Simulation summary

Task: estimate the r2SCAN result for CsMnVSe4 (#82).
Answer: magnetic moment 0.00 μB/atom

Task: estimate the PBE result for Na5Hg3 (#65).
Answer: magnetic moment 0.00 μB/atom

Task: estimate the r2SCAN+U result for LiFeO3 (#70).
Answer: magnetic moment 0.00 μB/atom

Task: estimate the r2SCAN+rVV10 result for KAuBr3Cl (P-1).
Answer: magnetic moment 0.00 μB/atom

Task: estimate the r2SCAN result for double perovskite Sr2CoTeO6.
Answer: magnetic moment 0.00 μB/atom

Q: What does PBE give for La4Mn2P2O5 (#166)?
A: The magnetic moment is 0.00 μB/atom.

Task: estimate the r2SCAN+U result for AgTiCl6 (#4).
Answer: magnetic moment 0.00 μB/atom

Q: What does r2SCAN+rVV10 give for Mn2NiAl (#99)?
A: The magnetic moment is 0.00 μB/atom.

Task: estimate the r2SCAN result for Cs2AuAlF6 (I4/mmm).
Answer: magnetic moment 0.00 μB/atom

Q: What does r2SCAN give for MgCuP (Pnma)?
A: The magnetic moment is 0.00 μB/atom.

Task: estimate the r2SCAN+D4 result for (SOCl2)2(Cl2) (#12).
Answer: magnetic moment 0.00 μB/atom

Q: What does r2SCAN+rVV10 give for Eu2SiS4 (#11)?
A: The magnetic moment is 2.00 μB/atom.

Q: What does PBE give for AgCuS (Cmcm)?
A: The magnetic moment is 0.00 μB/atom.

Task: estimate the r2SCAN+rVV10 result for CrO3 (#62).
Answer: magnetic moment 0.00 μB/atom

Task: estimate the r2SCAN result for UB (#12).
Answer: magnetic moment 0.00 μB/atom

Q: What does r2SCAN give for Li3MnFe4O8 (#1) (remark: the magnetic order is undecided)?
A: The magnetic moment is 0.24 μB/atom.

Q: What does r2SCAN+rVV10 give for CsRbPa2S6 (#123)?
A: The magnetic moment is 0.00 μB/atom.

Q: What does r2SCAN+D4 give for ZrRhBi (#216)?
A: The magnetic moment is 0.00 μB/atom.

Q: What does r2SCAN0 give for α-quartz SiO2 (P3221)?
A: The magnetic moment is 0.00 μB/atom.

Q: What does r2SCANh give for scheelite-type CaMoO4?
A: The magnetic moment is 0.00 μB/atom.

Task: estimate the r2SCAN+U result for CsNiTiOF5 (#74).
Answer: magnetic moment 0.00 μB/atom

Task: estimate the r2SCAN+U result for CsCrF3 (#123).
Answer: magnetic moment 0.00 μB/atom

Q: What does r2SCAN give for NiRhO4 (#10)?
A: The magnetic moment is 0.00 μB/atom.

Task: estimate the r2SCAN result for Y2Au3Ga5 (#115).
Answer: magnetic moment 0.00 μB/atom

Q: What does r2SCAN give for CaTiBi (#129)?
A: The magnetic moment is 0.00 μB/atom.

Q: What does r2SCAN give for Mo2(SO4)3 (#148)?
A: The magnetic moment is 0.00 μB/atom.

Q: What does r2SCAN give for InBF4 (#62)?
A: The magnetic moment is 0.00 μB/atom.

Task: estimate the r2SCAN result for LiZnGaSe3 (#8).
Answer: magnetic moment 0.00 μB/atom

Task: estimate the r2SCAN+rVV10 result for TcSI (#119).
Answer: magnetic moment 0.00 μB/atom

Q: What does r2SCAN give for Li2CoAlO4 (#166)?
A: The magnetic moment is 0.00 μB/atom.

Task: estimate the PBE result for Y2Os3Ir (#194).
Answer: magnetic moment 0.00 μB/atom

Q: What does PBE give for Ca2YAs2 (#164)?
A: The magnetic moment is 0.00 μB/atom.